Within hybrid DFT (HSE06), Al on Zr's site next to Cl on O's site in monoclinic ZrO2 in P21/c (charge -1, spin 1/2, on the O site with 3 Zr at a mean 2.09 Å, about C1 symmetry, nucleus: Cl with 1 Al at 2.33 Å and 2 Zr at 2.52 to 2.53 Å, part of the defect, 2.52 Å from the atom with the most spin) (remark: the isotropic part lacks core polarization; in a test radical the isotropic part was over 25% off the all-electron value) is found to have an isotropic ³⁵Cl hyperfine coupling a of -0.47 MHz and an axial ³⁵Cl hyperfine coupling b (A∥ = a + 2b) of 0.58 MHz.